DFT results

We ran PBEsol on Ni2GeSi in P2_1/m (under biaxial strain of +1.6% in the (100) plane) and found that its lattice constant a is 5.108 Å, its lattice constant b is 3.468 Å, its lattice constant c is 5.730 Å, its density is 7.137 g/cm³, its mean distance to the nearest neighbour is 2.298 Å and its shortest distance from Ge to its first shell of neighbours is 2.339 Å.
We ran PBE+D3(BJ) on BaCaO2 in R-3m and found that its energy of formation is -2.11 eV per atom.